Calculated properties

Task: estimate the revPBE result for rhombohedral ordered GeS0.5Se0.5 [R-3m].
Answer: elastic stiffness c33 103.0 GPa, elastic stiffness c44 60.66 GPa, Poisson's ratio ν_H in the Hill approximation 0.208, polycrystalline longitudinal elastic wave velocity v_l 5.045 km s⁻¹, v_t (polycrystal) 3.063 km s⁻¹ and Debye temperature (elastic) 356.5 K

Q: What does GGA-PBEsol give for monoclinic ordered InBr0.25Cl0.25I0.5 [Cm] (at 0.5 GPa) (remark: without LO-TO splitting)?
A: The highest optical phonon frequency at Γ is 117 1/cm.